We ran HSE06 hybrid DFT on the (Ti$_{\mathrm{Zr}}$ + Mg$_{\mathrm{Zr}}$) complex in monoclinic zirconia (charge -1, spin 1/2, about C1 symmetry, nucleus: Zr with 7 O at 2.06 to 2.26 Å, 2.26 Å from the atom with the most spin) (remark: this charge is never the stable one; the isotropic part is numerically unsure by about 3 MHz; the isotropic part lacks core polarization) and found that its ⁹¹Zr Fermi contact term A$_{iso}$ is 11.5 MHz.

When Ta on Hf's site in HfZrO4 (Pc) (polar orthorhombic phase, Hf and Zr in alternate (001) planes, charge -2, spin 1/2, about C1 symmetry, nucleus: Zr with 7 O at 2.04 to 2.25 Å, 3.4 Å from the atom with the most spin) is calculated with r²SCAN on HSE06 geometries (remark: hardly checked against measurements for such a metal; this charge is never the stable one; the isotropic part is numerically unsure by about 3 MHz; the isotropic part lacks core polarization; in a test radical the isotropic part was over 25% off the all-electron value), the ⁹¹Zr Fermi contact term A$_{iso}$ is -11.5 MHz.

When the (Zr$_{\mathrm{Al}}$ + Ca$_{\mathrm{Al}}$) complex in aluminum nitride (charge -1, spin 1/2, about Cs symmetry, nucleus: Zr with 5 N at 2.07 to 2.73 Å, part of the defect and with the most spin) is calculated with r²SCAN on HSE06 geometries (remark: hardly checked against measurements for such a metal; much of the isotropic part may be the PAW potential's error; the isotropic part is numerically unsure by about 3 MHz; the orbital term is left out, and may be large; the isotropic part lacks core polarization; in a test radical the isotropic part was over 25% off the all-electron value), the ⁹¹Zr Fermi contact term A$_{iso}$ is 14.3 MHz.